Computed values

## BiSb3Te6(010) (Imm2), 12.6 Å thick film
DFT (r2SCAN) results
remark: doubtful: the cells may differ in a second way, such as a distortion that only some of them made, so their differences needn't come from the stated change
surface energy: -0.07 J/m²

## MgGa2 intermetallic (I4/mmm), (110) face, 4.3 Å thick film
DFT (r2SCAN) results
surface energy: 0.60 J/m²

## Fe3Ir intermetallic (Pmmn), (100) face, 6.0 Å thick film
HISS results
remark: doubtful: it includes the strain energy of another functional's geometry
surface energy: 0.93 J/m²

## hafnium tungsten silicide HfWSi (Pnma), (100) face, 6.9 Å thick film
PET-MAD-S 1.6 (machine-learned potential) results
surface energy: 3.41 J/m²

## copper phosphide Cu8P (I4/mmm), (100) face, 3.8 Å thick film
hybrid DFT (HSE06) results
remark: doubtful: it includes the strain energy of another functional's geometry
surface energy: 1.46 J/m²

## CoPt3Ni2 intermetallic (C2/m), (010) face, 8.0 Å thick film
SevenNet-l3i5 (machine-learned potential) results
surface energy: 2.30 J/m²

## MoCo2Al intermetallic (Fm-3m), (110) face, 4.1 Å thick film
DFT (PBEsol) results
surface energy: 2.21 J/m²

## Sr2MgZn (P4/mmm), (110) surface, 13.7 Å film
rev-vdW-DF2 results
remark: doubtful: it includes the strain energy of another functional's geometry
surface energy: 0.59 J/m²

## RhNi3 intermetallic (Pm-3m), (111) face, 6.2 Å thick film
DFT (PBEsol) results
surface energy: 2.18 J/m²

## BaWO4 (P21/m), (001) surface, 21.8 Å film
SOGGA results
remark: doubtful: it includes the strain energy of another functional's geometry
surface energy: 0.38 J/m²

## NbPdGa (I4mm), (110) surface, 12.3 Å film
TM results
remark: doubtful: it includes the strain energy of another functional's geometry
surface energy: 2.18 J/m²

## Ti2CuAl intermetallic (P2_1/m), (001) face, 7.5 Å thick film
PET-OMat-S (machine-learned potential) results
surface energy: 2.09 J/m²

## Pd6SiSb2(10-10) (P-62m), 12.1 Å thick film
hybrid DFT (HSE06) results
remark: doubtful: it includes the strain energy of another functional's geometry
surface energy: 0.80 J/m²

## Eu2O2S (P-3m1), (10-11) surface, 11.9 Å film
DFT (PBEsol) results
surface energy: 1.36 J/m²

## LiMgCl2Br(010) (P2_1/m), 9.4 Å thick film
DFT (PBEsol) results
surface energy: 0.28 J/m²

## Zr2Ni2In intermetallic (Cmmm), (110) face, 11.3 Å thick film
PET-OMat-S (machine-learned potential) results
surface energy: 1.70 J/m²